{"compound": "Zn4Cd2S5Se", "space_group": "#8", "system": "neutral Li interstitial, supercell size: 36 atoms, reference: pure elements", "method": "rMS-RPBEl", "remark": "doubtful: it includes the strain energy of another functional's geometry", "E_form [eV]": 0.21}
{"compound": "Mo-Ni-Al compound Mo2NiAl9", "space_group": "#1", "system": "neutral Al monovacancy (site 1 of 5), supercell size: 36 atoms, reference: pure elements", "method": "MS-B86bl", "remark": "doubtful: it includes the strain energy of another functional's geometry", "E_form [eV]": 1.55}
{"compound": "Rh-Pt-Al compound RhPt3Al4", "space_group": "#146", "system": "neutral Rh monovacancy, supercell size: 32 atoms, reference: pure elements", "method": "r²SCAN", "E_form [eV]": 1.70}
{"compound": "cubic BaSi2", "system": "neutral Si monovacancy, Si-rich limit, 24-atom supercell", "method": "rev-vdW-DF2", "remark": "doubtful: it includes the strain energy of another functional's geometry", "E_form [eV]": 0.98}
{"compound": "In5AlP4Sb2", "space_group": "Pmm2", "system": "neutral Sb-on-In antisite (next to 3 P and 1 Sb), 24-atom cell, from the pure elements", "method": "SOGGA", "remark": "doubtful: it includes the strain energy of another functional's geometry", "E_form [eV]": 1.66}
{"compound": "SnTiSe2Te2", "space_group": "#10", "system": "neutral Sn antisite on the Ti site, supercell size: 24 atoms, reference: pure elements", "method": "LDA", "remark": "doubtful: it includes the strain energy of another functional's geometry", "E_form [eV]": 2.11}
{"compound": "Co-Cu-Al compound CoCu2Al4", "space_group": "#166", "system": "neutral Al monovacancy (next to 6 Al, 3 Co and 3 Cu), supercell size: 28 atoms, reference: pure elements", "method": "PBEsol", "E_form [eV]": 1.84}
{"compound": "LaScRhSi2 (lanthanum scandium rhodium silicide)", "space_group": "#119", "system": "neutral Rh monovacancy, supercell size: 25 atoms, reference: pure elements", "method": "r²SCAN+rVV10", "E_form [eV]": 2.65}
{"compound": "triple perovskite Ta2CoBa3O9", "system": "neutral O monovacancy (next to 2 Ta), supercell size: 30 atoms, reference: pure elements", "method": "r²SCAN", "E_form [eV]": 6.50}
{"compound": "Cd2SnZn2Te5 (cadmium tin zinc telluride)", "space_group": "#8", "system": "neutral Te monovacancy (next to 3 Cd and 1 Zn), supercell size: 30 atoms, reference: pure elements", "method": "PBEsol", "E_form [eV]": 2.30}
{"compound": "ScPd7As2 (scandium palladium arsenide)", "space_group": "#139", "system": "neutral As monovacancy, supercell size: 30 atoms, reference: pure elements", "method": "r²SCAN", "E_form [eV]": 1.76}
{"compound": "Zn2Hg2Se3Te", "space_group": "#115", "system": "neutral H interstitial, supercell size: 32 atoms, reference: pure elements", "method": "LDA", "remark": "doubtful: it includes the strain energy of another functional's geometry", "E_form [eV]": 1.03}